Formula & System & Method & Remark & Net s spin on the atom (in its PAW sphere) [electrons] & Net p spin on the atom (in its PAW sphere) [electrons] & Net d spin on the atom (in its PAW sphere) [electrons] \\
\hline
amorphous InGaZnO4 (cooled at 270 K/ps) & Ga atom (neighbours O at 1.84, 1.85, 1.86 and 1.93 Å; nearest metal Zn at 2.92 Å; 4.05 Å from the defect) at an O vacancy (charge +1; the missing O was bonded to 1 In and 2 Ga; nearest metals Ga at 1.5 Å, Ga at 1.7 Å, In at 2.4 Å, In at 3.4 Å and In at 3.7 Å) & r2SCAN meta-GGA & a learned potential made the glass; this form is never the stable one in HSE06 & 0.005 & 0.006 & 0.002 \\